Computed values

dielectric-dependent r2SCAN hybrid on r2SCAN geometries predicts that Al-site Fe in the core of the 90° Al-core Shockley partial in cubic AlAs (No. 216) (Burgers vector 1/6⟨112⟩, line along ⟨110⟩, glide plane (111), core structure: glide set, with the double-period reconstruction, one defect per 16.1 Å of line) (remark: the same calculation in r2SCAN missed its lab check in Si; includes the potential of a charged line, which depends on the cell) has a defect–dislocation binding energy at midgap E_F, q = +1 at the core and q = -1 in the bulk, positive for attraction of 0.82 eV.
r2SCAN predicts that Be_Ga at the Ga core of the Lomer edge dislocation in cubic GaAs (No. 216) (Burgers vector 1/2⟨110⟩, line along ⟨110⟩, glide plane (001), core structure: 5/7 ring, one defect per 16.0 Å of line) (remark: this method missed its lab check in Si; may be much too strong, as the cell's other dislocations add to the shear; includes the potential of a charged line, which depends on the cell; the crystal between the cell's cores is strongly sheared) has an E_b to the dislocation (E_b > 0 attractive), E_F − E_VBM = 0.24 eV of 0.08 eV and an E_b to the dislocation (E_b > 0 attractive), E_F − E_VBM = 0.37 eV of -0.04 eV.
r2SCAN predicts that interstitial Ni at the C core of the vacancy-type Frank partial dislocation in hexagonal SiC (No. 186) (4H polytype, b = 1/4[0001], line direction ⟨11-20⟩, fault plane (0001), lowest-energy core found, one defect every 12.3 Å along the line) (remark: this method missed its lab check in Si; the clean core has a lower form, which was corrected for; the core shifts or is rebuilt, so it depends on the defects' spacing) has an E_b to the dislocation (E_b > 0 attractive), E_F − E_VBM = 0.57 eV of 4.49 eV and an E_b to the dislocation (E_b > 0 attractive), E_F − E_VBM = 1.74 eV of 3.91 eV.
dielectric-dependent r2SCAN hybrid on r2SCAN geometries gives Mo on Si's site at the 90° Shockley partial in Si (Fd-3m) (Burgers vector 1/6⟨112⟩, line along ⟨110⟩, glide plane (111), core structure: glide set, with the double-period reconstruction, one defect per 15.4 Å of line) (remark: the same calculation in r2SCAN missed its lab check) a defect–dislocation binding energy at midgap E_F, q = -1 at the core and q = 0 in the bulk, positive for attraction of 0.71 eV.
r2SCAN predicts that Ga-site Ni in the core of the 90° Ga-core Shockley partial in cubic GaP (No. 216) (Burgers vector 1/6⟨112⟩, line along ⟨110⟩, glide plane (111), core structure: glide set, with the double-period reconstruction, one defect per 15.4 Å of line) (remark: this method missed its lab check in Si) has an E_b to the dislocation (E_b > 0 attractive), E_F − E_VBM = 0.45 eV of 1.18 eV and an E_b to the dislocation (E_b > 0 attractive), E_F − E_VBM = 1.27 eV of 0.17 eV.
dielectric-dependent r2SCAN hybrid on r2SCAN geometries gives Si_P at the P core of the Lomer edge dislocation in cubic InP (No. 216) (Burgers vector 1/2⟨110⟩, line along ⟨110⟩, glide plane (001), core structure: 5/7 ring, one defect per 16.7 Å of line) (remark: the same calculation in r2SCAN missed its lab check in Si; includes the potential of a charged line, which depends on the cell; the crystal between the cell's cores is strongly sheared) a dislocation binding energy of the defect with charge -1, positive if attractive of 0.90 eV.
HSE06 on r2SCAN geometries gives substitutional Mg on the Al site at the P-core 30° Shockley partial in cubic AlP (No. 216) (Burgers vector 1/6⟨112⟩, line along ⟨110⟩, glide plane (111), core structure: glide set, with its core atoms paired along the line, one defect per 15.5 Å of line) (remark: the same calculation in r2SCAN missed its lab check in Si; includes the potential of a charged line, which depends on the cell) an E_b to the dislocation (E_b > 0 attractive), E_F − E_VBM = 1.08 eV of 0.65 eV and an E_b to the dislocation (E_b > 0 attractive), E_F − E_VBM = 1.72 eV of 0.65 eV.
r2SCAN predicts that hafnium replacing germanium at the Shockley partial of 90° character in cubic Ge (No. 227) (Burgers vector 1/6⟨112⟩, line along ⟨110⟩, glide plane (111), core structure: glide set, with the double-period reconstruction, one defect per 16.1 Å of line) (remark: this method missed its lab check in Si) has an E_b to the dislocation (E_b > 0 attractive), E_F − E_VBM = 0.02 eV of 1.30 eV and an E_b to the dislocation (E_b > 0 attractive), E_F − E_VBM = 0.24 eV of 1.30 eV.